Calculated properties

Calculations on wurtz-stannite MgCu₂SiS₄ with DFT (r2SCAN) yield a bulk modulus B_0 of 80 GPa.
With r²SCAN+rVV10, we obtain for Au₂Ca₃Sb₂ (space group C2/m, #12) a bulk modulus B_0 of 54 GPa.
Calculations on Ta4FeRh (space group P4/mcc) with DFT (r2SCAN) yield a bulk modulus B_0 of 223 GPa.
With DFT (r2SCAN), we obtain for BaSi (space group Cmcm, #63) a bulk modulus B_0 of 35 GPa.
Calculations on Au₂Cu₂Mn (space group C2/m, #12) with DFT (r2SCAN) yield a bulk modulus B_0 of 142 GPa.
With r²SCAN+rVV10, we obtain for Y5GaS9 (space group P-1) a bulk modulus B_0 of 52 GPa.
Calculations on AlHg₂AgTe₄ (space group I4̄2m, #121) with r²SCAN+rVV10 yield a bulk modulus B_0 of 46 GPa.
Calculations on RuFe₄Hf₅ (space group P4/mmm, #123) with DFT (r2SCAN) yield a bulk modulus B_0 of 167 GPa.
With DFT (r2SCAN), we obtain for SrAg2ZnIn (space group Imm2) a bulk modulus B_0 of 56 GPa.
Calculations on MgBaAsF (space group P4/nmm, #129) with DFT (r2SCAN) yield a bulk modulus B_0 of 48 GPa.
With DFT (r2SCAN), we obtain for ZnZr₂B₂ (space group Cmmm, #65) a bulk modulus B_0 of 157 GPa.
Calculations on Zn₂Cu₆Ca₃ (space group Im3̄m, #229) with DFT (r2SCAN) yield a bulk modulus B_0 of 67 GPa.
Calculations on Cr4Fe (space group C2/m) with DFT (r2SCAN) yield a bulk modulus B_0 of 129 GPa.
Calculations on AgIr₃Sc₄ (space group P4/mmm, #123) with DFT (r2SCAN) yield a bulk modulus B_0 of 139 GPa.
With DFT (r2SCAN), we obtain for VWNiIr (space group Pmmm) a bulk modulus B_0 of 291 GPa.
Calculations on SrMnIrP2 (space group I-4m2) with DFT (r2SCAN) yield a bulk modulus B_0 of 76 GPa.